PET-MAD-S 1.6 (machine-learned potential) predicts that InAlPSb in No. 160 ((0001)-plane biaxial strain: -1.2%) has a cell volume per atom of 26.7 Å³/atom.
DFT (r2SCAN) gives YNi2Al in No. 194 an electron-phonon resistivity at 300 K of 14.1 micro-ohm cm.
DFT (PBEsol) gives HfW2C2 in No. 166 a min. optical phonon freq. at Γ (imag. as negative) of 91.33 cm-1, an ab-plane electron-phonon resistivity at 300 K of 16.96 micro-ohm cm, a c-axis ρ_e-ph at 300 K of 16.26 micro-ohm cm, an e-ph coupling constant of 0.615 and a 300 K electron mean free path of 5.241 nm.
r2SCAN+D4 predicts that CdZn3S3Te in No. 156 has a cell volume per atom of 22.7 Å³/atom.
B3PW91 gives HgGa4Sb4Te in No. 160 (+2% [11-20] uniaxial strain, lateral dimensions fixed) a calculated E_g^dir of 0.500 eV.
DFT-LDA gives VW3 in I4/mmm an electronic DOS in a window of about ±0.4 eV centered on the Fermi energy of 0.460 states/eV per atom.
MACE-MPA-0 (machine-learned potential) gives La2LuNi2 in Cmmm an incompressibility of 54 GPa.
HSE06+D3(BJ) predicts that W4Se3S3Te2 in No. 1 has a CBM effective mass of 0.41 m0.
DFT (PBEsol) predicts that AuGa2AlAs4 in No. 121 (remark: without LO-TO splitting) has a maximum zone-center phonon frequency (no LO-TO splitting) of 323 cm-1.
hybrid DFT (HSE06) gives RbSbCl3F in No. 1 a min. optical phonon freq. at Γ (imag. as negative) of 34.37 cm-1.
SevenNet-l3i5 (machine-learned potential) gives AgZrPd2 in No. 123 an elastic tensor component C44 of 32.91 GPa and a ν_VRH of 0.420.
hybrid DFT (HSE06) gives ScRhAu2 in I4/mmm (remark: doubtful: it includes the strain energy of another functional's geometry) an E_form of -0.73 eV per atom.
DFT (PBEsol) gives TiPtSi in No. 62 an incompressibility of 206 GPa.
DFT (r2SCAN) predicts that SnSiO4 in No. 65 (under 10 GPa) has a calculated band gap of 3.46 eV.
r2SCAN+D3(BJ)-ATM predicts that Zn3MoO6 in No. 146 has a low-frequency dielectric constant of 26.7.
PET-OMat-S (machine-learned potential) predicts that Sc3Ru2Ga in P4/mmm has a cell volume per atom of 17.4 Å³/atom.
hybrid DFT (HSE06) predicts that PtAl3 in No. 63 has an E_form of -0.62 eV per atom.
DFT (r2SCAN) gives InAlBP3 in No. 31 an a-axis lattice constant of 3.717 Å, a b lattice parameter of 11.44 Å, a c lattice constant of 5.282 Å, a density of 3.630 g/cc and a nearest-neighbor distance averaged over all atoms of 2.184 Å.
PET-OMat-S (machine-learned potential) predicts that Sc4BiSb3Te4 in I4mm has a min. optical phonon freq. at Γ (imag. as negative) of 43.46 cm-1.
DFT (r2SCAN) gives Ba2VO4 in No. 139 ((100)-plane biaxial strain: +3%) a c lattice constant of 13.44 Å, a density of 5.840 g/cc, a nearest-neighbor distance averaged over all atoms of 2.163 Å, a smallest first-neighbour distance of vanadium of 1.886 Å, a maximum first-shell V–neighbour separation r_max of 2.077 Å and a perpendicular strain ε_⊥ along the (100) normal of -1.634 %.
hybrid DFT (HSE06) predicts that Pd2AlGa in No. 123 has an electronic DOS in a window of about ±0.4 eV centered on the Fermi energy of 0.266 states/eV per atom and a maximum zone-centre vibrational frequency of the computational cell of 259.5 cm-1.
DFT-LDA gives Al2Se5 in No. 12 (remark: without LO-TO splitting) a maximum zone-center phonon frequency (no LO-TO splitting) of 448 cm-1.
DFT (r2SCAN) gives Hg4SeTe3 in No. 6 (with the lattice vectors of Cd4SeTe3) (remark: without LO-TO splitting) a maximum zone-center phonon frequency (no LO-TO splitting) of 162 cm-1.
GFN1-xTB (tight binding) gives CV2 in No. 164 (-2.4% uniaxial deformation along [11-20]) (remark: without LO-TO splitting) a maximum zone-center phonon frequency (no LO-TO splitting) of 447 cm-1.
HSE03 gives CuSiP2 in No. 122 an electronic DOS in a window of about ±0.2 eV centered on the Fermi energy of 0.492 states/eV per atom.
DFT (PBEsol) predicts that BaPt3Si2 in P6/mmm has a cell volume per atom of 18.2 Å³/atom.
hybrid DFT (HSE06) gives Ti2WPt in Fm-3m an average Fermi velocity of 4.269 10⁵ m/s, a Voigt–Reuss–Hill shear modulus of 109.2 GPa, a Young's modulus E in the Hill approximation of 281.5 GPa, an elastic tensor component C11 of 406.3 GPa, an elastic tensor component C12 of 131.0 GPa and an elastic tensor component C44 of 93.44 GPa.
PET-OMAD-S (machine-learned potential) gives WPtCu in No. 187 a cell volume per atom of 13.9 Å³/atom.
hybrid DFT (HSE06) predicts that AlInGa2P3As in No. 8 has a calculated band gap of 2.06 eV.
DFT (PBEsol) predicts that ZnSiPSb in No. 9 (under biaxial strain of +1.5% in the (001) plane, other dimensions fixed) has an energy relative to the unstrained structure of 4.905 meV/atom and a direction-averaged in-plane stress σ_ip (positive for tension) of 2.256 GPa.
r2SCAN+D3(BJ) predicts that TaWSe3Te in P3m1 (+1.5% shear strain between [0001] and [1-100]) has a min. optical phonon freq. at Γ (imag. as negative) of 19.32 cm-1.
PBEsol+D3 predicts that Cd3SSe2 in Imm2 has a calculated band gap of 0.58 eV.